Simulation summary

Calculations on LaPd<sub>3</sub> in contact with boron arsenide (001) with DFT (r2SCAN) yield an energy per unit interface area of 0.03 J/m². Calculations on titanium aluminide in contact with c-BN(110) with r2SCAN with HSE06 band edges (remark: this method failed its lab check) yield an n-type Schottky barrier of 3.24 eV and a p-type Schottky barrier of 2.54 eV. With r2SCAN+rVV10, we obtain for the interface between gold(001) and Al-ended 211 MAX-type vanadium aluminum carbide (0001) a film–substrate separation of 2.02 Å. With DFT (r2SCAN), we obtain for crystalline Ta3WN4 on amorphous HfO2 with 7 O/nm² between them (remark: a learned potential made the glass) a work function of the separated electrode of 6.769 eV. Calculations on Ca<sub>2</sub>AsI(10-14) [R-3m] grown on magnesium fluoride (100) [P4<sub>2</sub>/mnm] with r2SCAN+rVV10 with HSE06 band edges yield a valence band discontinuity ΔE<sub>v</sub> (positive if higher in Ca<sub>2</sub>AsI) of 6.29 eV and a conduction band discontinuity ΔE<sub>c</sub> (positive if higher in Ca<sub>2</sub>AsI) of -1.24 eV. With r2SCAN+rVV10, we obtain for Pnma Ir2Si(010) on Cmcm TiSi2(021) a work per unit area to separate the interface into two free surfaces of 3.99 J/m², a shortest interatomic distance across the interface of 2.25 Å and a contact potential difference of 0.30 eV. Calculations on the interface between vanadium(110) and titanium dioxide (110) (rutile type) with r2SCAN+rVV10 yield a film–substrate separation of 1.17 Å. Calculations on tantalum diboride (0001) [P6/mmm] on top of lanthanum oxyselenide (0001) [P-3m1] with r2SCAN+rVV10 with HSE06 band edges (remark: this method failed a lab check: a barrier's change between two metals on one substrate) yield an n-type Schottky barrier of 1.02 eV and a p-type Schottky barrier of 2.24 eV. With r2SCAN+rVV10 with HSE06 band edges, we obtain for cadmium telluride (110) [F-43m] grown on copper germanium sulfide (010) [Cc] a valence band discontinuity ΔE<sub>v</sub> (positive if higher in CdTe) of 0.00 eV and a conduction band discontinuity ΔE<sub>c</sub> (positive if higher in CdTe) of 0.06 eV. With r2SCAN+rVV10 with HSE06 band edges, we obtain for the 2D heterostructure hafnium trisulfide/germanium monohydride (remark: unreliable, as it has next to no gap) a conduction band discontinuity ΔE<sub>c</sub> (positive if higher in HfS<sub>3</sub>) of -1.467 eV. Calculations on Ba<sub>2</sub>Nb<sub>5</sub>O<sub>9</sub>(001) [P4/mmm] on top of ScAlN<sub>2</sub>(110) [Pmc2<sub>1</sub>] [wurtzite (10-10)] with r2SCAN+rVV10 with HSE06 band edges (remark: this method failed a lab check: a barrier's change between two metals on one substrate) yield an n-type Schottky barrier of 1.28 eV and a p-type Schottky barrier of 2.93 eV. With hybrid DFT (HSE06), we obtain for copper aluminum diselenide (110) [I-42d] grown on zinc germanium arsenide (110) [I-42d] (remark: not checked against measurements) a valence band discontinuity ΔE<sub>v</sub> (positive if higher in CuAlSe<sub>2</sub>) of -0.70 eV and a conduction band discontinuity ΔE<sub>c</sub> (positive if higher in CuAlSe<sub>2</sub>) of 0.56 eV. Calculations on copper indium diselenide (103) [I-42d] grown on copper indium sulfide (103) [I-42d], lattice match 3 with r2SCAN+rVV10 with dielectric-dependent hybrid r2SCAN band edges (remark: not checked against measurements) yield a valence band discontinuity ΔE<sub>v</sub> (positive if higher in CuInSe<sub>2</sub>) of 0.12 eV and a conduction band discontinuity ΔE<sub>c</sub> (positive if higher in CuInSe<sub>2</sub>) of -0.26 eV. In the lab, the interface of CuInS2 with CuInSe2 shows a valence band offset of 0.87 eV (in size, core-level XPS). Calculations on K(110) on B-ended HfB2(0001) (aluminium diboride structure) with r2SCAN+rVV10 yield a reversible work per unit area to separate the interface into two free surfaces of 1.95 J/m², a W<sub>ad</sub> (capped at 2γ_metal) of 0.26 J/m², an angle of contact of 0 ° and a film–substrate separation of 2.41 Å. Calculations on the potassium niobate/LaAl<sub>x</sub>Sc<sub>1−x</sub>O<sub>3</sub> (x = 0.5) heterojunction on SrTiO<sub>3</sub>(001) with a dielectric-dependent hybrid with spin–orbit coupling yield a valence band discontinuity ΔE<sub>v</sub> (positive if higher in KNbO<sub>3</sub>) of 0.014 eV, a computed E<sub>g</sub>(KNbO<sub>3</sub>) of 2.983 eV and a computed E<sub>g</sub>(LaAl<sub>0.5</sub>Sc<sub>0.5</sub>O<sub>3</sub>) of 6.456 eV. Calculations on the iridium oxide (101) [P4<sub>2</sub>/mnm]/MnIr(101) [P4/mmm] interface with r2SCAN+rVV10 yield a work per unit area to separate the interface into two free surfaces of 3.59 J/m², a shortest interatomic distance across the interface of 1.83 Å and a contact potential difference of 0.37 eV. With r2SCAN+rVV10 with HSE06 band edges, we obtain for the interface between ruthenium aluminide (110) and hafnium oxide (100) (polar orthorhombic hafnia type) an n-type Schottky barrier of 2.14 eV. With r2SCAN+rVV10, we obtain for the TcP<sub>3</sub>(100) [Pnma]/lanthanum aluminate (0001) [R-3c] interface a work per unit area to separate the interface into two free surfaces of 1.24 J/m², a shortest interatomic distance across the interface of 1.69 Å and an interface dipole potential of 1.60 eV. With r2SCAN with HSE06 band edges, we obtain for MoIr in contact with 4H-SiC(000-1) (remark: this method failed its lab check) an n-type Schottky barrier of 1.06 eV and a p-type Schottky barrier of 2.07 eV. Calculations on gallium phosphide (110) [F-43m] grown on copper indium sulfide (110) [I-42d] with hybrid DFT (HSE06) yield a valence band discontinuity ΔE<sub>v</sub> (positive if higher in GaP) of 0.00 eV. Calculations on a crystalline NbRu electrode on a-ZrO<sub>2</sub>, with 4.5 interfacial O atoms per nm² with DFT (r2SCAN) (remark: a learned potential made the glass) yield a work function of the separated electrode of 4.789 eV and an unrelaxed W<sub>sep</sub> of 3.264 J/m². With r2SCAN+rVV10, we obtain for the sodium telluride (111) [Fm-3m]/cadmium selenide (0001)A [P6<sub>3</sub>mc] interface a work per unit area to separate the interface into two free surfaces of 0.54 J/m², a shortest interatomic distance across the interface of 2.85 Å and an interface dipole potential of -1.82 eV. With r2SCAN+rVV10, we obtain for the interface between iridium(111) and gallium oxide (100) (β-gallia type) a film–substrate separation of 2.33 Å. Calculations on the barium fluoride (111) [Fm-3m]/ruthenium aluminide (111) [Pm-3m] interface with r2SCAN+rVV10 (remark: an idealized interface; this method failed its lab check) yield an ion-clamped inverse interfacial capacitance C<sub>i</sub>⁻¹ of -2.8 m²/F and an additional equivalent oxide thickness (EOT) with clamped ions of -1.0 Å.